Simulation summary

With r²SCAN on r²SCAN+rVV10 geometries, we obtain for one H2O molecule in amorphous CaMgSi2O6 (remark: not checked against measurements; a learned potential made the glass; for the intact gas, which may also react with the glass) an E_sol (most stable site, vs. free gas, < 0 if bound, median of 5 cells) of -1.03 eV.
With PBE0-D3(BJ) on r²SCAN+rVV10 geometries, we obtain for one H2O molecule in LaAlO₃ (amorphous) (remark: not checked against measurements; a learned potential made the glass; for the intact gas, which may also react with the glass; in some cells a lower site may be missing, or a structure isn't fully relaxed) an E_sol (most stable site, vs. free gas, < 0 if bound, median of 5 cells) of -1.09 eV.
Calculations on one H2 molecule in amorphous GeSe2 with r²SCAN on r²SCAN+rVV10 geometries (remark: not checked against measurements; a learned potential made the glass) yield an E_sol (most stable site, vs. free gas, < 0 if bound, median of 5 cells) of -0.03 eV.
With rev-vdW-DF2 on r²SCAN+rVV10 geometries, we obtain for one He atom in non-crystalline SiOₓ of composition x = 1.5 (Si₄₄O₆₆ cell) (remark: not checked against measurements; the glass is a bond-switching model) an E_sol (most stable site, vs. free gas, < 0 if bound, median of 5 cells) of -0.05 eV.
With r²SCAN on r²SCAN+rVV10 geometries, we obtain for one N2 molecule in Hf₂Si₂O₅N₂ (amorphous) (remark: not checked against measurements; a learned potential made the glass) an E_sol (most stable site, vs. free gas, < 0 if bound, median of 5 cells) of 0.38 eV.
Calculations on one triplet O2 molecule in Ta₃N₅ (amorphous) with r²SCAN on r²SCAN+rVV10 geometries (remark: not checked against measurements; a learned potential made the glass; the search can miss sites where the gas takes an electron or reacts; for the intact gas, which may also react with the glass; in some cells the gas is partly an ion, which semilocal DFT favours, or some of the gas's spin passes to the glass) yield an E_sol (most stable site, vs. free gas, < 0 if bound, median of 5 cells) of 0.97 eV.
With rev-vdW-DF2 on r²SCAN+rVV10 geometries, we obtain for one He atom in GeO₂ (amorphous) (remark: not checked against measurements; a learned potential made the glass) an E_sol (most stable site, vs. free gas, < 0 if bound, median of 5 cells) of -0.05 eV.
With rev-vdW-DF2 on r²SCAN+rVV10 geometries, we obtain for one NO molecule in organosilicate glass (SiCOH) with one methyl group to each Si (modelled as Si22C22O33H66) (remark: not checked against measurements; the glass is a bond-switching model; the search can miss sites where the gas takes an electron or reacts) an E_sol (most stable site, vs. free gas, < 0 if bound, median of 5 cells) of -0.23 eV.